First-principles data

rev-vdW-DF2 predicts that neutral antisite W on the Nb sublattice in NbWRuCo$_{5}$ (space group Pmm2) (32-atom cell, chemical potentials of the pure elements) (remark: doubtful: it includes the strain energy of another functional's geometry) has a ΔE$_{f}$ of 0.39 eV.

HSEsol predicts that the (11-20) surface plane of Mg$_{2}$HgZnS$_{4}$ (space group P3m1) (film 9.9 angstroms in thickness) has an IP of 6.45 eV.

EAM (force field) predicts that the (110) surface of AuCu2 (space group I4/mmm) (6.5 Å film) has a surface energy σ of 1.33 J m-2.

DFT (LDA) gives the (100) surface of YScSb (space group P4/nmm) (6.4 Å film) an electron work function of 3.64 eV.